With HSE06 hybrid DFT, we obtain for titanium at an interstitial site in tetragonal hafnia (HfO2) (P4_2/nmc) a distance from the Ti atom to its nearest neighbour, O (charge +4) of 1.89 Å, a distance from the Ti atom to its nearest neighbour, O (charge +3) of 1.91 Å, a distance from the Ti atom to its nearest neighbour, O (charge +2) of 2.10 Å, a distance from the Ti atom to its nearest neighbour, O (charge +1) of 2.15 Å and a distance from the Ti atom to its nearest neighbour, O (charge 0) of 2.16 Å.